Computed values

At the ωB97M-V//ωB97X-D3(BJ) level, the post-reaction complex for the gas-phase ligand metathesis Mo(CH2CHCH2)4 + BH3 → MoH(CH2CHCH2)3 + BH2CH2CHCH2 (spin multiplicity 1) (remark: not checked against measurements) shows an enthalpy at 298 K with respect to the infinitely separated reactants of -120.8 kJ mol⁻¹.
According to PBE0-D3(BJ)//ωB97X-D3(BJ), the gas-phase adduct of ScCl3 with CH3CH2OH preceding protonolysis to Sc(CH3CH2O)Cl2 and HCl (spin multiplicity 1) (remark: not checked against measurements) has an enthalpy at 298 K with respect to the infinitely separated reactants of -141.8 kJ mol⁻¹.
At the ωB97M-V//ωB97X-D3(BJ) level, an intermediate of the gas-phase ligand exchange AlF3 + BBr3 → AlBrF2 + BBr2F (singlet, with both the old and the new bonds) (remark: not checked against measurements) shows an enthalpy at 298 K with respect to the infinitely separated reactants of -73.5 kJ mol⁻¹.
At the PW6B95-D3(BJ)//ωB97X-D3(BJ) level, the reactant complex of the gas-phase ligand exchange Pt(CH3)2(cod) + Al(N(CH3)2)3 → Pt(N(CH3)2)(CH3)(cod) + Al(N(CH3)2)2(CH3) (singlet; cod: 1,5-cyclooctadiene) (remark: not checked against measurements) shows an enthalpy at 298 K with respect to the infinitely separated reactants of -40.4 kJ mol⁻¹.
At the r²SCAN-D4//ωB97X-D3(BJ) level, the reactant-complex minimum on the gas-phase potential energy surface for the oxidative addition Rh(CH2CHCH2)(CO) + SiHCl3 → RhH(CH2CHCH2)(SiCl3)(CO) (spin multiplicity 1) (remark: not checked against measurements) shows an enthalpy at 298 K with respect to the infinitely separated reactants of -117.4 kJ mol⁻¹.
At the ωB97M-V//ωB97X-D3(BJ) level, the reactant complex of the gas-phase ligand exchange Ir(EtCp)(cod) + AlCl3 → Ir(cod)Cl + Al(EtCp)Cl2 (singlet; cod: 1,5-cyclooctadiene) (remark: not checked against measurements) shows an enthalpy at 298 K with respect to the infinitely separated reactants of -70.1 kJ mol⁻¹.
According to ωB97M-V//ωB97X-D3(BJ), the reactant complex of the gas-phase abstraction Rh(C2H4)2(acac) + O → Rh(CH3C(O)CHC(CH2)O)(C2H4)2 + OH (triplet; acac: acetylacetonate) (remark: not checked against measurements) has an enthalpy at 298 K with respect to the infinitely separated reactants of -101.7 kJ mol⁻¹.
According to r²SCAN-D4//ωB97X-D3(BJ), the product complex of the gas-phase ligand exchange WH3Cl3 + BH3 → WH4Cl2 + BH2Cl (singlet) (remark: not checked against measurements) has an enthalpy at 298 K with respect to the infinitely separated reactants of -110.7 kJ mol⁻¹.
At the ωB97M-V//ωB97X-D3(BJ) level, the prereaction adduct in the vapor-phase silylation RuF5 + Si2Cl6 → Ru(SiCl3)F4 + SiCl3F (spin-3/2 state) (remark: not checked against measurements) shows an enthalpy at 298 K with respect to the infinitely separated reactants of -77.6 kJ mol⁻¹.
According to PW6B95-D3(BJ)//ωB97X-D3(BJ), the reactant complex of the gas-phase ligand exchange MoO2I2 + Al(N(CH3)2)3 → MoO2(N(CH3)2)I + Al(N(CH3)2)2I (spin multiplicity 1) (remark: not checked against measurements) has an enthalpy at 298 K with respect to the infinitely separated reactants of -126.8 kJ mol⁻¹.
According to ωB97M-V//ωB97X-D3(BJ), the product complex of the gas-phase protolysis Sn(N(CH3)2)4 + HCl → Sn(N(CH3)2)3Cl + HN(CH3)2 (singlet) (remark: not checked against measurements) has an enthalpy at 298 K with respect to the infinitely separated reactants of -131.9 kJ mol⁻¹.
According to PBE0-D3(BJ)//ωB97X-D3(BJ), the reactant complex of the gas-phase abstraction Ru(cod)(CO)3 + H → Ru(cyclo[CH2CH2CHCHCH2CHCHCH])(CO)3 + H2 (doublet; cod: 1,5-cyclooctadiene) (remark: not checked against measurements) has an enthalpy at 298 K with respect to the infinitely separated reactants of -102.8 kJ mol⁻¹.
At the ωB97M-V//ωB97X-D3(BJ) level, the product complex of the gas-phase ligand exchange GeCl4 + In(CH3)3 → GeCl3CH3 + In(CH3)2Cl (singlet) (remark: not checked against measurements) shows an enthalpy at 298 K with respect to the infinitely separated reactants of -148.6 kJ mol⁻¹.
According to r²SCAN-D4//ωB97X-D3(BJ), the product complex of the gas-phase silylation Co(Me-amd)2 + Si2H6 → Co(Me-amd)(SiH3) + SiH3N(C(CH3)(NCH3))(CH3) (quartet; Me-amd: N,N'-dimethylacetamidinate) (remark: not checked against measurements) has an enthalpy at 298 K with respect to the infinitely separated reactants of -34.4 kJ mol⁻¹.
At the PW6B95-D3(BJ)//ωB97X-D3(BJ) level, an intermediate of the gas-phase ligand exchange MoO2F2 + Al(N(CH3)2)3 → MoO2(N(CH3)2)F + Al(N(CH3)2)2F (singlet state, old and new bonds both present) (remark: not checked against measurements) shows an enthalpy at 298 K with respect to the infinitely separated reactants of -177.8 kJ mol⁻¹.
According to PBE0-D3(BJ)//ωB97X-D3(BJ), the reactant complex of the gas-phase protolysis Ru(Me-amd)2(CO)2 + (CH3)3CNH2 → Ru((CH3)3CNH)(Me-amd)(CO)2 + HMe-amd (singlet; HMe-amd: N,N'-dimethylacetamidine, Me-amd: N,N'-dimethylacetamidinate) (remark: not checked against measurements) has an enthalpy at 298 K with respect to the infinitely separated reactants of -34.1 kJ mol⁻¹.
At the r²SCAN-D4//ωB97X-D3(BJ) level, the precursor complex for gas-phase protolysis, Al(N(CH3)2)3 + N2H4 → Al(N(CH3)2)2(NH2NH) + HN(CH3)2 (spin multiplicity 1) (remark: not checked against measurements) shows an enthalpy at 298 K with respect to the infinitely separated reactants of -98.0 kJ mol⁻¹.
At the PW6B95-D3(BJ)//ωB97X-D3(BJ) level, the product complex of the gas-phase ligand exchange Mo((CH3)3CN)2(N(CH3)2)2 + AlH3 → MoH((CH3)3CN)2(N(CH3)2) + AlH2(N(CH3)2) (spin multiplicity 1) (remark: not checked against measurements) shows an enthalpy at 298 K with respect to the infinitely separated reactants of -208.9 kJ mol⁻¹.
According to r²SCAN-D4//ωB97X-D3(BJ), an intermediate of the gas-phase ligand exchange Pt(acac)2 + SiH(CH3)3 → PtH(acac) + Si(CH3)3(OC(CH3)(CHC(CH3)(O))) (singlet, whose only reacting bonds are the old Pt-O and the new Pt-H; acac: acetylacetonate) (remark: not checked against measurements) has an enthalpy at 298 K with respect to the infinitely separated reactants of -64.6 kJ mol⁻¹.
At the ωB97M-V//ωB97X-D3(BJ) level, the reactant complex of the gas-phase abstraction Co(Me-amd)2 + OH → Co(CH3NC(CH2)NCH3)(Me-amd) + H2O (quintet; Me-amd: N,N'-dimethylacetamidinate) (remark: not checked against measurements) shows an enthalpy at 298 K with respect to the infinitely separated reactants of -151.6 kJ mol⁻¹.
According to ωB97M-V//ωB97X-D3(BJ), the reactant-side complex (gas-phase ligand exchange, InF3 + BCl3 → InClF2 + BCl2F) (spin multiplicity 1) (remark: not checked against measurements) has an enthalpy at 298 K with respect to the infinitely separated reactants of -39.8 kJ mol⁻¹.
According to ωB97M-V//ωB97X-D3(BJ), the reactant complex of the gas-phase oxidative addition Rh(EtCp)(CO) + H2O → RhH(EtCp)(OH)(CO) (spin multiplicity 1) (remark: not checked against measurements) has an enthalpy at 298 K with respect to the infinitely separated reactants of -71.5 kJ mol⁻¹.
According to PW6B95-D3(BJ)//ωB97X-D3(BJ), the gas-phase adduct of Hf(CH3O)3(OH) with H2O preceding protonolysis to Hf(CH3O)2(OH)2 and CH3OH (spin multiplicity 1) (remark: not checked against measurements) has an enthalpy at 298 K with respect to the infinitely separated reactants of -43.4 kJ mol⁻¹.
According to PW6B95-D3(BJ)//ωB97X-D3(BJ), the reactant-side complex (gas-phase ligand exchange, IrHF5 + AlH3 → IrH2F4 + AlH2F) (spin-3/2 state) (remark: not checked against measurements; strong spin-orbit coupling is left out) has an enthalpy at 298 K with respect to the infinitely separated reactants of -293.1 kJ mol⁻¹.